{"formula": "IrSbS", "sg": "Pca2_1", "case": "(010) surface, 18.1 Å thick film", "xc": "SevenNet-l3i5 (machine-learned potential)", "surface energy [J/m²]": 0.8}
{"formula": "V5MoMn4", "sg": "P4/mmm", "case": "(110) surface, 8.1 Å thick film", "xc": "AM05", "remark": "doubtful: it includes the strain energy of another functional's geometry", "surface energy [J/m²]": 3.4}
{"formula": "SrRhCoSi2", "sg": "I-4m2", "case": "(100) surface, 4.0 Å thick film", "xc": "LDA (VWN)", "remark": "doubtful: it includes the strain energy of another functional's geometry", "surface energy [J/m²]": 1.8}
{"formula": "NiCu2", "sg": "P-3m1", "case": "(0001) surface, 12.2 Å thick film", "xc": "r²SCAN", "surface energy [J/m²]": 1.7}
{"formula": "HfS", "sg": "I4_1md", "case": "(110) surface, 3.6 Å thick film", "xc": "GGA-PBEsol", "surface energy [J/m²]": 1.8}
{"formula": "Pt5Au", "sg": "P4/mmm", "case": "(110) surface, 5.9 Å thick film", "xc": "EAM (force field)", "surface energy [J/m²]": 1.4}
{"formula": "HgMgTe2", "sg": "R3m", "case": "(11-20) surface, 6.9 Å film", "xc": "r²SCAN", "surface energy [J/m²]": 0.3}
{"formula": "V4Co5", "sg": "I4/mmm", "case": "(110) surface, 10.7 Å thick film", "xc": "MEAM (force field)", "surface energy [J/m²]": 2.4}